{"compound": "sigma-9 (221)[11̄0] symmetric tilt grain boundary in bcc W containing Si", "system": "most stable solute configuration, Γ = 1/0.90 atoms/nm²", "method": "r²SCAN", "shortest Si-W distance from the solute [Å]": 2.44, "Bader charge of the Si solute [e]": -0.60, "Voronoi volume of the Si solute [Å³]": 14.1}
{"compound": "Zn4SeS3", "space_group": "P-43m", "system": "As on Zn's site, an ordered alloy", "method": "DD-RSH-CAM", "zero phonon line (hole capture at charge 0) [eV]": 2.27, "relaxation energy (hole capture at charge 0) [eV]": 0.82, "mean phonon energy (hole capture at charge 0) [meV]": 19, "lower bound on the Huang Rhys factor (hole capture at charge 0)": 42.3, "classical barrier to nonradiative capture (hole capture at charge 0) [eV]": 0.64, "emission peak if radiative (hole capture at charge 0) [eV]": 1.45}
{"compound": "the gas-phase abstraction SiH(CH3)3 + CF3 → SiH(CH2)(CH3)2 + CHF3", "method": "ωB97X-D3(BJ)", "reaction entropy at 298 K and 1 bar [J/(mol K)]": 13.4, "zero-point contribution to the reaction enthalpy [kJ/mol]": -1.7}
{"compound": "the reaction Ru(dmbd)(CO)3* → Ru(CH3C(CH2)C(CH2)CH2)(CO)3* + H* on Ru(10-15) precovered with 1.2 dmbd per nm²", "system": "1.69 nm² cell, dmbd: 2,3-dimethylbutadiene", "method": "RPBE//rev-vdW-DF2", "remark": "an adsorbed state may be short-lived", "activation barrier from the adsorbed reactant [eV]": 1.14}
{"compound": "Mn replacing Si at the Σ = 9 (221)[11̄0] symmetrical tilt grain boundary in C1 (fluorite) CoSi₂", "system": "solute coverage of 2.36 nm⁻²", "method": "DFT-LDA", "magnetic moment of the Mn solute [μB]": 1.43}
{"compound": "amorphous Al₂O₃/amorphous In₃GaZn₂O₈ heterostructure", "system": "O atom (bonded to 1 Ga at 1.91 Å, 1 Zn at 1.94 Å and 1 In at 2.24 Å; 3.0 Å from the defect's centre; 2.6 Å into the amorphous In3GaZn2O8 from the interface) at an O vacancy with added N (charge +1; 0.1 Å into the amorphous In3GaZn2O8 from the interface) in a stack", "method": "PBEsol ΔSCF on HSE06 geometries", "remark": "atoms' shifts narrowly missed their lab check; one small model of the interface", "core-level O 1s binding-energy shift (relative to the same atom without the defect) [eV]": 0.19, "initial-state part of the O 1s shift (relative to the same atom without the defect) [eV]": 0.23, "final-state (screening) part of the O 1s shift (relative to the same atom without the defect) [eV]": -0.04}
{"compound": "RhCl(CO)₂ adsorbed on Si-terminated MnP-structured RhSi(011) (b < a < c) precovered with 7.6 Cl nm⁻²", "system": "1.58 nm² of surface per periodic cell", "method": "rev-vdW-DF2", "remark": "the layer rearranges into a higher form than its reference, and a lower one may exist; an adsorbed state may be short-lived", "shortest bond from adsorbate Rh to surface Si [Å]": 2.31, "shortest bond from adsorbate Rh to surface Rh [Å]": 2.69, "shortest bond from adsorbate C to surface Rh [Å]": 2.10, "shortest bond from adsorbate Cl to surface Si [Å]": 2.14, "longest Rh-C bond length within the adsorbate [Å]": 2.00, "longest C-O bond length within the adsorbate [Å]": 1.17}
{"compound": "thermal ALD of Mo on Mo(111) from MoO2Br2, then Al(CH3)3", "system": "doses: 10 Pa for 2 s then 100 Pa for 10 s, with 5 s purges", "method": "a mean-field microkinetic model on rev-vdW-DF2 (worse than guessing on published processes)", "remark": "this model missed its lab check; a real surface may go on oxidising; saturation is unsure, as dense layers rebuild the surface; no growth of Mo, with solid C favoured; that may be false, as this functional puts deposition too far uphill", "net Mo growth per cycle (100 °C) [atoms/nm²]": 0.00}
{"compound": "α-Al2O3", "space_group": "R-3c", "system": "Zn on Al's site next to interstitial Cu, charge +1, spin 1/2, about C1 symmetry, nucleus: O with 3 Al at 1.85 to 2.03 Å, 1 Cu at 1.96 Å and 1 Zn at 2.13 Å, 1.96 Å from the atom with the most spin", "method": "r²SCAN on HSE06 geometries", "remark": "the sign means little, as η is near 1", "quadrupole coupling eQVzz/h of ¹⁷O [MHz]": -1.98}
{"compound": "amorphous ternary oxide containing indium and zinc in a mole ratio of 5 to 1", "system": "O atom (bonded to 3 In and 1 Zn at 2.14 to 2.44 Å), non-defective cell, melt-quench realization 4", "method": "r²SCAN with semicore states", "remark": "such values missed their lab check; a learned potential made the glass", "quadrupole coupling C_Q of ¹⁷O [MHz]": 3.56}
{"compound": "ScAl", "space_group": "Pm3̄m", "system": "S at an interstitial site, most stable position, S coordination: 2 Al + 4 Sc", "method": "r²SCAN", "vibrational energy ħω of S in the fixed host (lowest of three modes) [meV]": 45, "vibrational energy ħω of S in the fixed host (middle of three modes) [meV]": 45, "vibrational energy ħω of S in the fixed host (highest of three modes) [meV]": 51}
{"compound": "alpha-quartz SiO₂", "space_group": "P3₂21", "system": "defect pair of a Sn-for-Si substitution and Cu at an interstitial site, energetically preferred configuration in each charge state", "method": "HSEsol", "remark": "not checked against measurements", "relaxation volume (charge +2, Fermi level at the valence band top) [Å³]": 9.5, "relaxation volume (charge +2, Fermi level at the conduction band bottom) [Å³]": 42.9}
{"compound": "clean Cu(111) surface", "system": "band of the bend of CH bonded to two C (mixed with the C-C stretch of CH bonded to two C; bend of CH bonded to two C and Cu; the 4th highest in wavenumber of 8 such; one mode per cell) at the reacting site after the step aniline → NHPh* + H* (aniline dissociates at a bond to H), cell covering 0.9 square nanometres", "method": "r²SCAN+rVV10", "remark": "not checked against measurements; the product may have lower forms", "infrared intensity (per cell, field normal to the surface) [km/mol]": 0.0}
{"compound": "amorphous ternary oxide containing indium and zinc in a mole ratio of 1 to 2", "system": "O atom (bonded to 1 In and 3 Zn at 1.90 to 2.26 Å), non-defective cell, melt-quench realization 6", "method": "r²SCAN with semicore states", "remark": "such values missed their lab check; a learned potential made the glass", "quadrupole coupling C_Q of ¹⁷O [MHz]": -2.13}
{"compound": "chlorinated monoclinic HfO₂(1̄11) surface at a Cl coverage of 9.2 nm⁻²", "system": "ligand transfer Cl* + HCOOH → HCOO* + HCl, which hands HCOO to a top Hf atom (originally bonded to 4 O and 3 Cl), simulation cell with a 1.31 nm² cross-section parallel to the surface", "method": "r²SCAN+rVV10", "remark": "not checked against measurements; a far lower form of the product probably exists; includes the strain of a crowded layer", "reaction energy (from the separated reactants to the adsorbed products, before desorption) [eV]": 0.45}
{"compound": "a-In–Ga–Zn–O with cation ratio In:Ga:Zn = 1:1:4", "system": "O atom (bonded to 1 In, 1 Ga and 2 Zn; 2.82 Å from the defect) at an O vacancy with one H 2.1 Å away (charge -1; as H on metal; the missing O was bonded to 1 Ga and 2 Zn; the metals nearest to the vacant site are Ga at 1.5 Å, Zn at 1.6 Å, Zn at 1.9 Å, Ga at 3.3 Å and Zn at 3.4 Å)", "method": "HSE06 on r²SCAN geometries", "remark": "such values missed their lab check; a learned potential made the glass; it may ionize in a larger cell; metals trap two of the electrons, and in HSE06 such forms are almost never as stable as charge +1", "quadrupole coupling C_Q of ¹⁷O [MHz]": 3.42}
{"compound": "Cu(hfac)(cod) adsorbed on Al/Cu-terminated η2-CuAl(001) (axes b < c < a)", "system": "cod: 1,5-cyclooctadiene, hfac: hexafluoroacetylacetonate", "method": "RPBE//rev-vdW-DF2", "remark": "the same calculation in rev-vdW-DF2 missed its lab check; an adsorbed state has a lower form, perhaps behind a barrier; some starts fell apart, so it may be short-lived", "adsorption energy (negative if bound) [eV]": -1.13, "formation energy (against Cu(s), CH4(g), H2O(g), HF(g) and H2(g)) [eV]": 19.77}
{"compound": "amorphous ternary oxide containing indium and gallium in a mole ratio of 1 to 5", "system": "O atom (bonded to 2 In and 1 Ga at 1.85 to 2.27 Å), non-defective cell, melt-quench realization 3", "method": "LAK on r²SCAN geometries", "remark": "such values missed their lab check; a learned potential made the glass", "quadrupole coupling C_Q of ¹⁷O [MHz]": 4.49}
{"compound": "amorphous ternary oxide containing gallium and zinc in a mole ratio of 2 to 1", "system": "O atom (bonded to 2 Ga and 1 Zn at 1.87 to 2.00 Å), non-defective cell, melt-quench realization 8", "method": "r²SCAN with semicore states", "remark": "such values missed their lab check; a learned potential made the glass", "quadrupole coupling C_Q of ¹⁷O [MHz]": 2.74}
{"compound": "amorphous-phase MgAl₂O₄", "system": "reaction Al-O + HF → Al-F + H-O of one molecule with one Al-O bond, for cleavage of an individual 1.76 Å Al–O bond chosen for a low-lying transition state, target Al bearing 4 O, departing O shared by 2 Al and 1 Mg at 109° and 151° to that bond", "method": "PBE0-D3(BJ) on r²SCAN+rVV10 geometries", "remark": "a learned potential made the glass; the attacked bond doesn't fully break", "calculated gap of the cell at Γ (in the product) [eV]": 6.08}
{"compound": "gaseous BBr3", "system": "name: boron tribromide", "method": "G0W0@ωB97X-D3(BJ)//ωB97X-D3(BJ)", "remark": "not checked against measurements", "binding energy of occupied level 6 (counted from the highest, with levels of like energy grouped) [eV]": 24.6, "binding energy of occupied level 7 (counted from the highest, with levels of like energy grouped) [eV]": 26.0}
{"compound": "wurtzite AlN", "space_group": "P63mc", "system": "Hf on Al's site next to Hf on Al's site, charge -2, atom: Hf with 5 N at 2.04 to 2.86 Å, part of the defect", "method": "r²SCAN ΔSCF", "remark": "such values missed their lab check, which had only other elements; the frozen core may make Hf's shifts 10 to 20% too large", "core-level Hf 4f binding-energy shift (relative to Hf on Al's site at charge +1) [eV]": -3.99, "initial-state part of the Hf 4f shift (relative to Hf on Al's site at charge +1) [eV]": -3.33, "final-state (screening) part of the Hf 4f shift (relative to Hf on Al's site at charge +1) [eV]": -0.66}
{"compound": "zinc-blende GaSb", "space_group": "F4̄3m", "system": "Si-for-Sb substitution, charge -1, Td symmetry, local vibrational mode: the only one, 3-fold degenerate", "method": "r²SCAN", "harmonic wavenumber [cm-1]": 354, "harmonic wavenumber (64-site cell, one k-point) [cm-1]": 359, "harmonic wavenumber (³⁰Si in place of ²⁸Si at the defect's Si) [cm-1]": 345}
{"compound": "gaseous GeCl3(NC4H8)", "system": "name: trichloro(pyrrolidino)germane", "method": "G0W0@ωB97X-D3(BJ)//ωB97X-D3(BJ)", "remark": "not checked against measurements", "binding energy of occupied level 18 (counted from the highest, with levels of like energy grouped) [eV]": 23.7, "binding energy of occupied level 19 (counted from the highest, with levels of like energy grouped) [eV]": 24.4, "binding energy of occupied level 20 (counted from the highest, with levels of like energy grouped) [eV]": 25.0, "binding energy of occupied level 21 (counted from the highest, with levels of like energy grouped) [eV]": 26.2, "binding energy of occupied level 22 (counted from the highest, with levels of like energy grouped) [eV]": 28.7}